DFT results

crystal	symmetry	system	method	remark	result
Ba₂LaNbO₆ (barium lanthanum niobium oxide)	C2/m	electron carriers	HSE06 + SOC	-	Seebeck coefficient at 600 K and a carrier concentration of 1e+18 cm⁻³ -676 uV/K; Seebeck coefficient at 600 K and a carrier concentration of 1e+19 cm⁻³ -479 uV/K; Seebeck coefficient at 600 K and a carrier concentration of 1e+20 cm⁻³ -288 uV/K; Seebeck coefficient at 600 K and a carrier concentration of 1e+21 cm⁻³ -130 uV/K
PdP2O6	Pmna	holes	r2SCAN + SOC	The holes are so heavy that they may hop rather than move in bands, which the calculation assumes	Seebeck coefficient at 600 K and a carrier concentration of 1e+18 cm⁻³ 826 uV/K; Seebeck coefficient at 600 K and a carrier concentration of 1e+19 cm⁻³ 628 uV/K; Seebeck coefficient at 600 K and a carrier concentration of 1e+20 cm⁻³ 429 uV/K; Seebeck coefficient at 600 K and a carrier concentration of 1e+21 cm⁻³ 229 uV/K
HfCuGe	I4/mmm	holes	HSE06 + SOC	-	Seebeck coefficient at 600 K and a carrier concentration of 1e+18 cm⁻³ -3 uV/K; Seebeck coefficient at 600 K and a carrier concentration of 1e+19 cm⁻³ -3 uV/K; Seebeck coefficient at 600 K and a carrier concentration of 1e+20 cm⁻³ -3 uV/K; Seebeck coefficient at 600 K and a carrier concentration of 1e+21 cm⁻³ -4 uV/K
CsAlF₄·2H₂O	C2/c	electron carriers	HSE06 + SOC	-	Seebeck coefficient at 600 K and a carrier concentration of 1e+18 cm⁻³ -494 uV/K; Seebeck coefficient at 600 K and a carrier concentration of 1e+19 cm⁻³ -299 uV/K; Seebeck coefficient at 600 K and a carrier concentration of 1e+20 cm⁻³ -124 uV/K
elpasolite Cs2KScCl6	Fm-3m	electrons	HSE06 + SOC	-	Seebeck coefficient at 600 K and a carrier concentration of 1e+18 cm⁻³ -790 uV/K; Seebeck coefficient at 600 K and a carrier concentration of 1e+19 cm⁻³ -592 uV/K; Seebeck coefficient at 600 K and a carrier concentration of 1e+20 cm⁻³ -393 uV/K; Seebeck coefficient at 600 K and a carrier concentration of 1e+21 cm⁻³ -193 uV/K
ordered In₀.₅Al₀.₅Sb	P4̄m2	electron carriers	HSE06 + SOC	-	Seebeck coefficient at 600 K and a carrier concentration of 1e+18 cm⁻³ -457 uV/K; Seebeck coefficient at 600 K and a carrier concentration of 1e+19 cm⁻³ -274 uV/K; Seebeck coefficient at 600 K and a carrier concentration of 1e+20 cm⁻³ -143 uV/K; Seebeck coefficient at 600 K and a carrier concentration of 1e+21 cm⁻³ -71 uV/K
ordered Hg₀.₇₅Cd₀.₂₅S	I4̄2m	p-type carriers	r2SCAN + SOC	The undoped crystal's own electrons and holes change the coefficient by 10 μV/K or more up to 10¹⁸ per cm³ at 300 K, up to 10¹⁹ at 600 K and up to 10²⁰ at 900 K, and the second set's often at heavier doping and lower temperature too. Those values, of which some even have their sign reversed, hang on the gap, and on giving electrons and holes the same relaxation time. r2SCAN usually makes a gap too narrow. HSE06 gives these bands a gap of 0.82 eV	Seebeck coefficient at 600 K and a carrier concentration of 1e+18 cm⁻³ -92 uV/K; Seebeck coefficient at 600 K and a carrier concentration of 1e+19 cm⁻³ 307 uV/K; Seebeck coefficient at 600 K and a carrier concentration of 1e+20 cm⁻³ 271 uV/K; Seebeck coefficient at 600 K and a carrier concentration of 1e+21 cm⁻³ 105 uV/K
Li3DySb2	P-3m1	holes	HSE06 hybrid DFT	-	Seebeck coefficient at 600 K and a carrier concentration of 1e+18 cm⁻³ 6 uV/K; Seebeck coefficient at 600 K and a carrier concentration of 1e+19 cm⁻³ 101 uV/K; Seebeck coefficient at 600 K and a carrier concentration of 1e+20 cm⁻³ 93 uV/K
CaMg₂WN₄ (calcium magnesium tungsten nitride)	Pmn2₁	electron carriers	r2SCAN + SOC	-	Seebeck coefficient at 600 K and a carrier concentration of 1e+18 cm⁻³ -719 uV/K; Seebeck coefficient at 600 K and a carrier concentration of 1e+19 cm⁻³ -521 uV/K; Seebeck coefficient at 600 K and a carrier concentration of 1e+20 cm⁻³ -329 uV/K; Seebeck coefficient at 600 K and a carrier concentration of 1e+21 cm⁻³ -165 uV/K
anti-K2NiF4-type Ca₄Sb₂O	-	electron carriers	HSE06 + SOC	-	Seebeck coefficient at 600 K and a carrier concentration of 1e+18 cm⁻³ -434 uV/K; Seebeck coefficient at 600 K and a carrier concentration of 1e+19 cm⁻³ -242 uV/K; Seebeck coefficient at 600 K and a carrier concentration of 1e+20 cm⁻³ -91 uV/K
CuAs3O8	C2/m	electrons	r2SCAN + SOC	The undoped crystal's own electrons and holes change the coefficient by 10 μV/K or more up to 10¹⁹ per cm³ at 300 K, up to 10²⁰ at 600 K and up to 10²⁰ at 900 K, and the second set's often at heavier doping and lower temperature too. Those values hang on the gap, and on giving electrons and holes the same relaxation time. r2SCAN usually makes a gap too narrow. HSE06 gives these bands a gap of 0.96 eV	Seebeck coefficient at 600 K and a carrier concentration of 1e+18 cm⁻³ -131 uV/K; Seebeck coefficient at 600 K and a carrier concentration of 1e+19 cm⁻³ -132 uV/K; Seebeck coefficient at 600 K and a carrier concentration of 1e+20 cm⁻³ -134 uV/K; Seebeck coefficient at 600 K and a carrier concentration of 1e+21 cm⁻³ -43 uV/K
MgCdTe2	P3m1	holes	r2SCAN + SOC	The undoped crystal's own electrons and holes change the coefficient by 10 μV/K or more up to 10¹⁸ per cm³ at 900 K, and the second set's often at heavier doping and lower temperature too. Those values hang on the gap, and on giving electrons and holes the same relaxation time. r2SCAN usually makes a gap too narrow. HSE06 gives these bands a gap of 1.52 eV	Seebeck coefficient at 600 K and a carrier concentration of 1e+18 cm⁻³ 640 uV/K; Seebeck coefficient at 600 K and a carrier concentration of 1e+19 cm⁻³ 442 uV/K; Seebeck coefficient at 600 K and a carrier concentration of 1e+20 cm⁻³ 247 uV/K; Seebeck coefficient at 600 K and a carrier concentration of 1e+21 cm⁻³ 81 uV/K
Cu₂HgSiTeS₃	Cm	electron carriers	r2SCAN + SOC	The undoped crystal's own electrons and holes change the coefficient by 10 μV/K or more up to 10¹⁸ per cm³ at 600 K and up to 10¹⁹ at 900 K, and the second set's often at heavier doping and lower temperature too. Those values hang on the gap, and on giving electrons and holes the same relaxation time. r2SCAN usually makes a gap too narrow. HSE06 gives these bands a gap of 1.21 eV	Seebeck coefficient at 600 K and a carrier concentration of 1e+18 cm⁻³ -406 uV/K; Seebeck coefficient at 600 K and a carrier concentration of 1e+19 cm⁻³ -265 uV/K; Seebeck coefficient at 600 K and a carrier concentration of 1e+20 cm⁻³ -114 uV/K
ordered Hf₀.₅Ti₀.₅O₂	P2₁2₁2	electron carriers	r2SCAN + SOC	The electrons are so heavy that they may hop rather than move in bands, which the calculation assumes	Seebeck coefficient at 600 K and a carrier concentration of 1e+18 cm⁻³ -827 uV/K; Seebeck coefficient at 600 K and a carrier concentration of 1e+19 cm⁻³ -629 uV/K; Seebeck coefficient at 600 K and a carrier concentration of 1e+20 cm⁻³ -431 uV/K; Seebeck coefficient at 600 K and a carrier concentration of 1e+21 cm⁻³ -238 uV/K
LaGaTeO₆	P3̄1c	electron carriers	HSE06 + SOC	-	Seebeck coefficient at 600 K and a carrier concentration of 1e+18 cm⁻³ -504 uV/K; Seebeck coefficient at 600 K and a carrier concentration of 1e+19 cm⁻³ -308 uV/K; Seebeck coefficient at 600 K and a carrier concentration of 1e+20 cm⁻³ -136 uV/K; Seebeck coefficient at 600 K and a carrier concentration of 1e+21 cm⁻³ -35 uV/K
Bi4V2O11	P-1	holes	HSE06 + SOC	-	Seebeck coefficient at 600 K and a carrier concentration of 1e+18 cm⁻³ 733 uV/K; Seebeck coefficient at 600 K and a carrier concentration of 1e+19 cm⁻³ 534 uV/K; Seebeck coefficient at 600 K and a carrier concentration of 1e+20 cm⁻³ 337 uV/K; Seebeck coefficient at 600 K and a carrier concentration of 1e+21 cm⁻³ 148 uV/K
TmPdAs (thulium palladium arsenide)	Pnma	p-type carriers	HSE06 hybrid DFT	-	Seebeck coefficient at 600 K and a carrier concentration of 1e+18 cm⁻³ -7 uV/K; Seebeck coefficient at 600 K and a carrier concentration of 1e+19 cm⁻³ 15 uV/K; Seebeck coefficient at 600 K and a carrier concentration of 1e+20 cm⁻³ 61 uV/K
K₂PtCl₄ (potassium platinum chloride)	P4/mmm	electron carriers	r2SCAN + SOC	-	Seebeck coefficient at 600 K and a carrier concentration of 1e+18 cm⁻³ -636 uV/K; Seebeck coefficient at 600 K and a carrier concentration of 1e+19 cm⁻³ -438 uV/K; Seebeck coefficient at 600 K and a carrier concentration of 1e+20 cm⁻³ -246 uV/K; Seebeck coefficient at 600 K and a carrier concentration of 1e+21 cm⁻³ -85 uV/K
Mg9Si5	P63/m	electrons	r2SCAN + SOC	The undoped crystal's own electrons and holes change the coefficient by 10 μV/K or more up to 10¹⁹ per cm³ at 300 K, up to 10²⁰ at 600 K and up to 10²⁰ at 900 K, and the second set's often at heavier doping and lower temperature too. Those values hang on the gap, and on giving electrons and holes the same relaxation time. r2SCAN usually makes a gap too narrow. HSE06 gives these bands a gap of 0.17 eV	Seebeck coefficient at 600 K and a carrier concentration of 1e+18 cm⁻³ -49 uV/K; Seebeck coefficient at 600 K and a carrier concentration of 1e+19 cm⁻³ -107 uV/K; Seebeck coefficient at 600 K and a carrier concentration of 1e+20 cm⁻³ -174 uV/K; Seebeck coefficient at 600 K and a carrier concentration of 1e+21 cm⁻³ -61 uV/K
TiCoP (titanium cobalt phosphide)	Pnma	electron carriers	HSE06 + SOC	-	Seebeck coefficient at 600 K and a carrier concentration of 1e+18 cm⁻³ -15 uV/K; Seebeck coefficient at 600 K and a carrier concentration of 1e+19 cm⁻³ -16 uV/K; Seebeck coefficient at 600 K and a carrier concentration of 1e+20 cm⁻³ -22 uV/K; Seebeck coefficient at 600 K and a carrier concentration of 1e+21 cm⁻³ -46 uV/K
ordered GeTe₀.₅Se₀.₅	Pm	electron carriers	HSE06 + SOC	-	Seebeck coefficient at 600 K and a carrier concentration of 1e+18 cm⁻³ -5 uV/K; Seebeck coefficient at 600 K and a carrier concentration of 1e+19 cm⁻³ -222 uV/K; Seebeck coefficient at 600 K and a carrier concentration of 1e+20 cm⁻³ -133 uV/K
Bi3CuS5	C2/m	holes	r2SCAN + SOC	The undoped crystal's own electrons and holes change the coefficient by 10 μV/K or more up to 10¹⁹ per cm³ at 300 K, up to 10²⁰ at 600 K and up to 10²⁰ at 900 K, and the second set's often at heavier doping and lower temperature too. Those values, of which some even have their sign reversed, hang on the gap, and on giving electrons and holes the same relaxation time. r2SCAN usually makes a gap too narrow. HSE06 gives these bands a gap of 0.38 eV	Seebeck coefficient at 600 K and a carrier concentration of 1e+18 cm⁻³ -7 uV/K; Seebeck coefficient at 600 K and a carrier concentration of 1e+19 cm⁻³ 21 uV/K; Seebeck coefficient at 600 K and a carrier concentration of 1e+20 cm⁻³ 190 uV/K; Seebeck coefficient at 600 K and a carrier concentration of 1e+21 cm⁻³ 101 uV/K
Mg₂AuGaSe₄ (magnesium gold gallium selenide)	I4̄2m	electron carriers	HSE06 + SOC	-	Seebeck coefficient at 600 K and a carrier concentration of 1e+18 cm⁻³ -347 uV/K; Seebeck coefficient at 600 K and a carrier concentration of 1e+19 cm⁻³ -164 uV/K; Seebeck coefficient at 600 K and a carrier concentration of 1e+20 cm⁻³ -50 uV/K
rhombohedral InSe	-	electron carriers	HSE06 + SOC	-	Seebeck coefficient at 600 K and a carrier concentration of 1e+18 cm⁻³ -321 uV/K; Seebeck coefficient at 600 K and a carrier concentration of 1e+19 cm⁻³ -144 uV/K; Seebeck coefficient at 600 K and a carrier concentration of 1e+20 cm⁻³ -51 uV/K
moganite (SiO2)	C2/c	holes	HSE06 + SOC	The holes are so heavy that they may hop rather than move in bands, which the calculation assumes	Seebeck coefficient at 600 K and a carrier concentration of 1e+18 cm⁻³ 848 uV/K; Seebeck coefficient at 600 K and a carrier concentration of 1e+19 cm⁻³ 649 uV/K; Seebeck coefficient at 600 K and a carrier concentration of 1e+20 cm⁻³ 451 uV/K; Seebeck coefficient at 600 K and a carrier concentration of 1e+21 cm⁻³ 256 uV/K
CuSi₂P₃	Imm2	electron carriers	r2SCAN + SOC	The undoped crystal's own electrons and holes change the coefficient by 10 μV/K or more up to 10²⁰ per cm³ at 300 K, up to 10²⁰ at 600 K and up to 10²⁰ at 900 K, and the second set's often at heavier doping and lower temperature too. Those values hang on the overlap, and on giving electrons and holes the same relaxation time. r2SCAN can close a real gap. HSE06 gives these bands a gap of 0.27 eV	Seebeck coefficient at 600 K and a carrier concentration of 1e+18 cm⁻³ -25 uV/K; Seebeck coefficient at 600 K and a carrier concentration of 1e+19 cm⁻³ -30 uV/K; Seebeck coefficient at 600 K and a carrier concentration of 1e+20 cm⁻³ -73 uV/K; Seebeck coefficient at 600 K and a carrier concentration of 1e+21 cm⁻³ -77 uV/K
Ba4O3	P-43m	electrons	HSE06 + SOC	-	Seebeck coefficient at 600 K and a carrier concentration of 1e+18 cm⁻³ -229 uV/K; Seebeck coefficient at 600 K and a carrier concentration of 1e+19 cm⁻³ -409 uV/K; Seebeck coefficient at 600 K and a carrier concentration of 1e+20 cm⁻³ -242 uV/K; Seebeck coefficient at 600 K and a carrier concentration of 1e+21 cm⁻³ -74 uV/K
Sr₃ScRhO₆ (strontium scandium rhodium oxide)	R3̄c	p-type carriers	HSE06 + SOC	-	Seebeck coefficient at 600 K and a carrier concentration of 1e+18 cm⁻³ 746 uV/K; Seebeck coefficient at 600 K and a carrier concentration of 1e+19 cm⁻³ 548 uV/K; Seebeck coefficient at 600 K and a carrier concentration of 1e+20 cm⁻³ 351 uV/K; Seebeck coefficient at 600 K and a carrier concentration of 1e+21 cm⁻³ 164 uV/K
C₆H₆CdN₄O₄	P1̄	electron carriers	HSE06 + SOC	The electrons are so heavy that they may hop rather than move in bands, which the calculation assumes	Seebeck coefficient at 600 K and a carrier concentration of 1e+18 cm⁻³ -732 uV/K; Seebeck coefficient at 600 K and a carrier concentration of 1e+19 cm⁻³ -534 uV/K; Seebeck coefficient at 600 K and a carrier concentration of 1e+20 cm⁻³ -335 uV/K; Seebeck coefficient at 600 K and a carrier concentration of 1e+21 cm⁻³ -128 uV/K
SbSe₂	C2/m	p-type carriers	HSE06 + SOC	-	Seebeck coefficient at 600 K and a carrier concentration of 1e+18 cm⁻³ 701 uV/K; Seebeck coefficient at 600 K and a carrier concentration of 1e+19 cm⁻³ 502 uV/K; Seebeck coefficient at 600 K and a carrier concentration of 1e+20 cm⁻³ 305 uV/K; Seebeck coefficient at 600 K and a carrier concentration of 1e+21 cm⁻³ 116 uV/K
CdO	F-43m	holes	HSE06 + SOC	-	Seebeck coefficient at 600 K and a carrier concentration of 1e+18 cm⁻³ 755 uV/K; Seebeck coefficient at 600 K and a carrier concentration of 1e+19 cm⁻³ 557 uV/K; Seebeck coefficient at 600 K and a carrier concentration of 1e+20 cm⁻³ 360 uV/K; Seebeck coefficient at 600 K and a carrier concentration of 1e+21 cm⁻³ 173 uV/K
Cu3TaSe3S	R3m	holes	r2SCAN + SOC	-	Seebeck coefficient at 600 K and a carrier concentration of 1e+18 cm⁻³ 672 uV/K; Seebeck coefficient at 600 K and a carrier concentration of 1e+19 cm⁻³ 475 uV/K; Seebeck coefficient at 600 K and a carrier concentration of 1e+20 cm⁻³ 285 uV/K; Seebeck coefficient at 600 K and a carrier concentration of 1e+21 cm⁻³ 126 uV/K